compound  symmetry  case  method  remark  result
Fe6Co2PdPtNi6  Fmm2  -  EAM (force field)  -  bulk modulus 154 GPa
MgBeZnTe3  P3m1  (11-20) surface plane, slab thickness = 10.6 Å  MS0  doubtful: it includes the strain energy of another functional's geometry  surface energy 0.3 J/m²
Mo6PtGa  Pm-3  -  r2SCAN-L  doubtful: the average over energy may be far from the value at the Fermi level itself, and can even change the other way  density of states within about 0.4 eV of the Fermi level 0.716 states/eV per atom
GdRuO4  P21/c  -  HSE06  not the ground state  largest spin moment on one atom 6.928 μB
HfTiNbSn  P4mm  (110) surface plane, slab thickness = 9.9 Å  r²SCAN  -  surface energy 1.6 J/m²
Ag2Cu7Al3  Imm2  Vac_{Cu}⁰ (site 2 of 4), 36-atom simulation cell  HSEsol  -  density of states within about 0.4 eV of the Fermi level 0.221 states/eV per atom
Ca5Ir3O12  P-62m  Fe_{Ir}, 1/6 substitution  LDA  doubtful: it includes the strain energy of another functional's geometry  substitution energy -0.4 eV
TiSn3NbS10  P3m1  Ti_{Sn}⁰ (site 2 of 3), 45-atom simulation cell  r2SCAN+D3(BJ)  -  mean outward shift of the defect site's first shell of neighbours -0.087 Å; largest shift of a host atom 0.129 Å
Ca2HfIr3  P63/mmc  Hf_{Ir}⁰, 36-site supercell, all Δμ = 0 relative to the elemental phases  r2SCAN+SOC  doubtful: it includes the strain energy of another functional's geometry  formation energy 1.8 eV
MgCuO2  Cmme  Ag_{Cu}, 1/8 substitution  HSE06  doubtful: the cells may differ in a second way, such as a distortion that only some of them made, so their differences needn't come from the stated change  substitution energy 1.4 eV
KIrS2  -  thin film exposing the (11-20) face, with a thickness of about 11 Å, orientation given in the ordered crystal's own axes  r²SCAN  -  ionization potential 3.5 eV
Rh4NiZn  -  thin film exposing the (100) face, ≈13-Å-thick layer with the outermost Ni substituted by Co, indices in the ordered crystal's lattice basis  HSE06  -  calculated band gap 0.0 eV